Simulation summary

| Compound | Space group | System | Method | Result |
|---|---|---|---|---|
| Ag2HgGeSSe3 | Cm | +1% biaxial strain in the (001) plane, other dimensions held | r2SCAN | average nearest-neighbour interatomic distance 2.424 Å; shortest Ag–neighbor distance in the first coordination shell 2.511 Å; longest center-to-vertex distance in the Ag coordination polyhedron 2.685 Å |
| MgHgZn₂Se₄ | P3m1, trigonal | using the MgHgZn₂S₄ cell parameters | r2SCAN | average nearest-neighbour interatomic distance 2.392 Å; ⟨d⟩ from the Se site to its 4 NNs 2.426 Å |
| In₃Ga₃As₂Sb₄ | P3m1, trigonal | using the In₃Al₃As₂Sb₄ cell parameters | r2SCAN | average nearest-neighbour interatomic distance 2.642 Å; ⟨d⟩ from the Ga site to its 4 NNs 2.646 Å |
| Cu₂MnSiSe₄ | I-42m, tetragonal | biaxially strained by +1.6% in the (001) plane, cell otherwise fixed | HSE06 | average nearest-neighbour interatomic distance 2.386 Å; shortest Se–neighbor distance in the first coordination shell 2.308 Å; longest center-to-vertex distance in the Se coordination polyhedron 2.618 Å |